{"compound": "InAl5P3Sb3", "space_group": "P3m1", "method": "MS1", "theoretical smallest direct gap [eV]": 0.159}
{"compound": "Al2NP", "space_group": "Pmc21", "system": "-1% biaxial strain in the (010) plane", "method": "PET-OMat-S (machine-learned potential)", "volume [Å^3/atom]": 14.8}